Calculated properties

Q: What does DFT-PBEsol give for rhombohedral Hf3ZrCN2 (R3m)?
A: The lattice constant a is 3.206 Å, the lattice constant c is 31.61 Å and the density is 11.81 g/cm³.